Simulation summary

[PET-OMat-S (machine-learned potential)] Ni2FeAl (Fm-3m) (remark: without LO-TO splitting): maximum zone-center phonon frequency (no LO-TO splitting) = 318 cm⁻¹
[MACE-MPA-0 (machine-learned potential)] PtAgCu2 (P2/m) (remark: without LO-TO splitting): maximum zone-center phonon frequency (no LO-TO splitting) = 218 cm⁻¹
[MACE-MPA-0 (machine-learned potential)] SnNiCo2 (#123) (remark: doubtful: it relaxed to a cell whose proportions differ from the given one's by over 8%; without LO-TO splitting): maximum zone-center phonon frequency (no LO-TO splitting) = 235 cm⁻¹
[WC] AgNa2F3 (#164) (remark: without LO-TO splitting): maximum zone-center phonon frequency (no LO-TO splitting) = 361 cm⁻¹
[SevenNet-0 (machine-learned potential)] SrRuNi3O8 (R-3m) (remark: without LO-TO splitting): maximum zone-center phonon frequency (no LO-TO splitting) = 547 cm⁻¹
[r²SCAN+D3(BJ)] C12H10N2Te2 (P1), at 3 GPa (remark: without LO-TO splitting): maximum zone-center phonon frequency (no LO-TO splitting) = 3158 cm⁻¹
[GGA-PBEsol] TiTaIrRu5 (Pmm2) (remark: without LO-TO splitting): maximum zone-center phonon frequency (no LO-TO splitting) = 234 cm⁻¹
[r²SCAN+D3(BJ)] C20H20F6O4PS12 (#2), 3 GPa (remark: without LO-TO splitting): maximum zone-center phonon frequency (no LO-TO splitting) = 3199 cm⁻¹
[PET-MAD-S 1.6 (machine-learned potential)] Bi3GaSe2Te4 (#44) (remark: without LO-TO splitting): maximum zone-center phonon frequency (no LO-TO splitting) = 150 cm⁻¹
[GGA-PBEsol] PdNb3Ta2 (#65) (remark: without LO-TO splitting): maximum zone-center phonon frequency (no LO-TO splitting) = 216 cm⁻¹
[HSE] L12 Pd3Ti, (111) plane strained biaxially by +1.2% (remark: without LO-TO splitting): maximum zone-center phonon frequency (no LO-TO splitting) = 216 cm⁻¹
[PET-OMat-S (machine-learned potential)] ZnPdCoO4 (#74) (remark: without LO-TO splitting): maximum zone-center phonon frequency (no LO-TO splitting) = 598 cm⁻¹
[MACE-MPA-0 (machine-learned potential)] Ta3HfSiC2 (#63) (remark: without LO-TO splitting): maximum zone-center phonon frequency (no LO-TO splitting) = 683 cm⁻¹
[SevenNet-l3i5 (machine-learned potential)] ScAgLi2 (Fm-3m) (remark: without LO-TO splitting): maximum zone-center phonon frequency (no LO-TO splitting) = 350 cm⁻¹
[GGA-PBEsol] Mn6LuSe8 (#225) (remark: not the ground state; without LO-TO splitting): maximum zone-center phonon frequency (no LO-TO splitting) = 241 cm⁻¹
[GGA-PBEsol] ZnRh3La2 (#166) (remark: without LO-TO splitting): maximum zone-center phonon frequency (no LO-TO splitting) = 269 cm⁻¹
[SevenNet-0 (machine-learned potential)] BaCuMnTe3 (P21/m) (remark: without LO-TO splitting): maximum zone-center phonon frequency (no LO-TO splitting) = 156 cm⁻¹
[GGA-PBEsol] ZnHg2Be2Te5 (#119) (remark: without LO-TO splitting): maximum zone-center phonon frequency (no LO-TO splitting) = 451 cm⁻¹
[PET-OMat-S (machine-learned potential)] RuCo3Y2Ge4 (#115) (remark: without LO-TO splitting): maximum zone-center phonon frequency (no LO-TO splitting) = 311 cm⁻¹
[GGA-PBEsol] Rh3Ag2In (P4/mmm) (remark: without LO-TO splitting): maximum zone-center phonon frequency (no LO-TO splitting) = 211 cm⁻¹
[GGA-PBEsol] CrRh2 (Pnma) (remark: without LO-TO splitting): maximum zone-center phonon frequency (no LO-TO splitting) = 282 cm⁻¹
[PET-MAD-S 1.6 (machine-learned potential)] Mg2LaRh (Cmcm) (remark: without LO-TO splitting): maximum zone-center phonon frequency (no LO-TO splitting) = 267 cm⁻¹
[r²SCAN] Ge5C3 (#215) (remark: without LO-TO splitting): maximum zone-center phonon frequency (no LO-TO splitting) = 616 cm⁻¹
[r²SCAN] Ag2TlCsBr4 (#23) (remark: without LO-TO splitting): maximum zone-center phonon frequency (no LO-TO splitting) = 222 cm⁻¹
[MACE-MPA-0 (machine-learned potential)] NbTa3Y4O16 (#5) (remark: without LO-TO splitting): maximum zone-center phonon frequency (no LO-TO splitting) = 771 cm⁻¹
[MEAM (force field)] Cu3Pt4 (#146) (remark: without LO-TO splitting): maximum zone-center phonon frequency (no LO-TO splitting) = 186 cm⁻¹
[GGA-PBEsol] PtW2Ta (#225) (remark: without LO-TO splitting): maximum zone-center phonon frequency (no LO-TO splitting) = 180 cm⁻¹
[HISS] Au4NbCa3 (#123) (remark: without LO-TO splitting): maximum zone-center phonon frequency (no LO-TO splitting) = 208 cm⁻¹
[rVV10] C10H5FN2 (#2) (remark: without LO-TO splitting): maximum zone-center phonon frequency (no LO-TO splitting) = 3145 cm⁻¹
[PET-OMat-S (machine-learned potential)] Al3Au5 (#65) (remark: doubtful: it relaxed to a cell whose proportions differ from the given one's by over 8%; without LO-TO splitting): maximum zone-center phonon frequency (no LO-TO splitting) = 276 cm⁻¹
[vdW-DF3-opt2] half-Heusler PbPtHf (remark: without LO-TO splitting): maximum zone-center phonon frequency (no LO-TO splitting) = 151 cm⁻¹
[GFN1-xTB (tight binding)] SnSi5Ge6 (C222) (remark: without LO-TO splitting): maximum zone-center phonon frequency (no LO-TO splitting) = 349 cm⁻¹